Simulation summary

Within r2SCAN+D3(BJ), a neutral vacancy on the Cl sublattice (V(Cl)) in Cl1 I2 Ti1 in No. 63 (pure-element reservoirs, 32-atom supercell) is found to have a formation energy of 3.2 eV. Within r²SCAN, a neutral F vacancy in ScVF6 in Fm-3m (32-atom cell, from the pure elements) (remark: doubtful: the run may have ended in a false, metastable or unconverged electronic or spin state) is found to have a formation energy of 4.5 eV. Within r²SCAN, neutral interstitial Os (Osᵢ) in Os2 Si2 Y1 in No. 139 (pure-element reservoirs, 25-atom supercell) is found to have a formation energy of 4.1 eV. Within HSE06, a neutral Cu-on-Al antisite in Pt3AgCu2Al2 in Pmmm (32-atom cell, from the pure elements) (remark: doubtful: it includes the strain energy of another functional's geometry) is found to have a formation energy of 1.5 eV. Within rSCAN, a neutral Li interstitial defect (Liᵢ) in Hf2 In1 Pt2 Sb1 in No. 43 (pure-element reservoirs, 24-atom supercell) (remark: doubtful: it includes the strain energy of another functional's geometry) is found to have a formation energy of 0.7 eV. Within r2SCAN+rVV10, neutral Hf on the Zr site (Hf(Zr)) (site 2 of 2) in Hf1 Se8 Ta1 Zr2 in No. 10 (pure-element reservoirs, 24-atom supercell) (remark: doubtful: it includes the strain energy of another functional's geometry) is found to have a formation energy of 0.1 eV. A neutral vacancy on the Nb sublattice (V(Nb)) (3-fold site) in As1 B2 Nb5 in No. 69 (pure-element reservoirs, 32-atom supercell) was studied in r²SCAN, where its formation energy equals 4.0 eV. Within PET-OMat-S (machine-learned potential), a neutral vacancy on the Zn sublattice (V(Zn)) in Cd3 Se4 Zn1 in No. 38 (pure-element reservoirs, 32-atom supercell) is found to have a formation energy of 3.1 eV. Within MACE-MPA-0 (machine-learned potential), a neutral N vacancy (next to 3 Sc and 3 Y) in Y2Sc5InN8 in C2/m (32-atom cell, from the pure elements) is found to have a formation energy of 3.3 eV. Within r²SCAN, neutral interstitial S (Sᵢ) in As2 La6 S3 Se1 in No. 12 (pure-element reservoirs, 36-atom supercell) is found to have a formation energy of -0.4 eV. Within HSE06, a neutral vacancy on the Ag sublattice (V(Ag)) (next to 4 Ag and 8 Pt) in Ag3 Pt5 in No. 65 (32-atom host supercell, Pt-rich regime) (remark: doubtful: it includes the strain energy of another functional's geometry) is found to have a formation energy of 1.1 eV. A neutral vacancy on the Rh sublattice (V(Rh)) (site 1 of 2) in Au1 Rh3 Y4 in No. 123 (pure-element reservoirs, 32-atom supercell) was studied in PET-OMAD-S (machine-learned potential), where its formation energy equals 1.7 eV. A neutral vacancy on the N sublattice (V(N)) in Ca1 N2 Zr1 in No. 166 (pure-element reservoirs, 28-atom supercell) was studied in LDA (remark: doubtful: it includes the strain energy of another functional's geometry), where its formation energy equals 4.3 eV. A neutral vacancy on the H sublattice (V(H)) in cubic K₂LiAlH₆ (pure-element reservoirs, 40-atom supercell) was studied in MACE-MPA-0 (machine-learned potential), where its formation energy equals 1.0 eV. Within PBEsol, a neutral C interstitial defect (Cᵢ) in Ag1 Si1 Sr1 in No. 194 (pure-element reservoirs, 24-atom supercell) is found to have a formation energy of 2.2 eV. A neutral La interstitial in LaHfCo10 in Pmmm (24-atom cell, from the pure elements) was studied in r2SCAN+rVV10 (remark: doubtful: it includes the strain energy of another functional's geometry), where its formation energy equals 4.1 eV. Within MACE-MPA-0 (machine-learned potential), a neutral Mg-on-Hf antisite in Mg2HfO4 in I41/amd (28-atom cell, from the pure elements) is found to have a formation energy of 5.1 eV. A neutral vacancy on the Ca sublattice (V(Ca)) in B12 Ca1 Sn1 in No. 225 (pure-element reservoirs, 56-atom supercell) was studied in LAK (remark: doubtful: it includes the strain energy of another functional's geometry), where its formation energy equals 4.9 eV. Neutral Ga on the Zr site (Ga(Zr)) (15-fold site) in Ga1 O1 Zr3 in No. 63 (pure-element reservoirs, 30-atom supercell) was studied in PBEsol, where its formation energy equals 1.2 eV. Within HSE06, a neutral vacancy on the Cu sublattice (V(Cu)) (site 2 of 7) in Cu13 Pd2 in No. 2 (30-atom host supercell, Cu-rich regime) (remark: doubtful: it includes the strain energy of another functional's geometry) is found to have a formation energy of 1.0 eV. Within HSE06, a neutral vacancy on the Ga sublattice (V(Ga)) (next to 3 As, 2 Ga and 1 Sb) in As1 Ga2 Sb1 in No. 4 (pure-element reservoirs, 32-atom supercell) (remark: doubtful: it includes the strain energy of another functional's geometry) is found to have a formation energy of 0.3 eV. Within PET-OMat-S (machine-learned potential), a neutral vacancy on the In sublattice (V(In)) in Br4 In1 Rb1 Tl2 in No. 10 (pure-element reservoirs, 32-atom supercell) is found to have a formation energy of 0.7 eV. A neutral vacancy on the O sublattice (V(O)) (site 1 of 3) in Ba1 Mn1 O3 in No. 160 (pure-element reservoirs, 30-atom supercell) was studied in HSE06 (remark: doubtful: it includes the strain energy of another functional's geometry), where its formation energy equals 2.3 eV. Within AM05, a neutral vacancy on the Ca sublattice (V(Ca)) in Ca2 Nb3 O8 in No. 12 (pure-element reservoirs, 26-atom supercell) (remark: doubtful: it includes the strain energy of another functional's geometry) is found to have a formation energy of 3.7 eV. A neutral vacancy on the Rh sublattice (V(Rh)) (4-fold site) in Ni1 Rh5 S8 in No. 119 (pure-element reservoirs, 28-atom supercell) was studied in rSCAN (remark: doubtful: it includes the strain energy of another functional's geometry), where its formation energy equals 1.5 eV. A neutral vacancy on the Ag sublattice (V(Ag)) (4-fold site) in Ag5 Se4 Sr1 in No. 71 (pure-element reservoirs, 30-atom supercell) was studied in LDA (remark: doubtful: it includes the strain energy of another functional's geometry), where its formation energy equals 0.6 eV. Within HSE06, a neutral vacancy on the C sublattice (V(C)) (next to 3 Ta and 2 Ti) in C3 Si1 Ta3 Ti1 in No. 8 (pure-element reservoirs, 24-atom supercell) (remark: doubtful: it includes the strain energy of another functional's geometry) is found to have a formation energy of 1.4 eV. Within HSE06, neutral Cu on the Pt site (Cu(Pt)) (next to 10 Cu and 2 Pt) in Cu5 Pt3 in No. 65 (32-atom host supercell, Pt-rich regime) (remark: doubtful: it includes the strain energy of another functional's geometry) is found to have a formation energy of 0.4 eV. Neutral interstitial S (Sᵢ) in In2 Na2 S6 Si1 in No. 9 (pure-element reservoirs, 44-atom supercell) was studied in BEEF-vdW (remark: doubtful: it includes the strain energy of another functional's geometry), where its formation energy equals 1.0 eV. Within TM, a neutral La vacancy (16-fold site) in La5Ru3Al2 in I213 (40-atom cell, from the pure elements) (remark: doubtful: it includes the strain energy of another functional's geometry) is found to have a formation energy of 3.5 eV. Within HSE06, a neutral Zn-on-Cu antisite (4-fold site) in La2Cu3ZnAl4 in P-4m2 (30-atom cell, from the pure elements) (remark: doubtful: it includes the strain energy of another functional's geometry) is found to have a formation energy of -0.3 eV. Within HSE06, neutral Ga on the Al site (Ga(Al)) in Al2 Ga3 N2 P3 in No. 119 (pure-element reservoirs, 50-atom supercell) is found to have a formation energy of 1.0 eV.